Computed values

* CuCoZr4 (Cmmm, #65): MACE-MPA-0 (machine-learned potential) formation energy from the elements -0.2 eV per atom
* Hf3Ti2CN4 (P-6m2, #187): MS-PBEl formation energy from the elements -1.1 eV per atom
* ordered Hf0.5Zr0.5N (R-3m, #166): HSE (remark: doubtful: it includes the strain energy of another functional's geometry) formation energy from the elements -1.8 eV per atom
* LiNa2SbS4 (P-42m, #111): HSE formation energy from the elements -0.8 eV per atom
* ordered Sc0.25Ga0.25Al0.5N (Cmmm, #65): AM05 (remark: doubtful: it includes the strain energy of another functional's geometry) formation energy from the elements -1.0 eV per atom
* In2Ga2Al3Sb7 (R3m): GGA-PBEsol formation energy from the elements -0.1 eV per atom
* CsNaZrF6 (P312): GGA-PBEsol formation energy from the elements -3.4 eV per atom
* Ba3AsCl3 (Pm-3m, #221): LDA formation energy from the elements -2.2 eV per atom
* CuLaGe2Si (I4mm, #107): optB88-vdW formation energy from the elements -0.4 eV per atom
* AuNO2F6 (P2/m, #10): LDA (remark: doubtful: it includes the strain energy of another functional's geometry) formation energy from the elements -1.0 eV per atom
* SnAgAuPd (I-4m2, #119): PET-OMat-S (machine-learned potential) (remark: doubtful: it relaxed to a cell whose proportions differ from the given one's by over 8%) formation energy from the elements -0.2 eV per atom
* BiSO (I4/mmm, #139): BEEF-vdW formation energy from the elements -0.9 eV per atom